Computed values

(110) OsTcTi2 surface (Fm-3m); DFT-r2SCAN; electron work function: 4.5 eV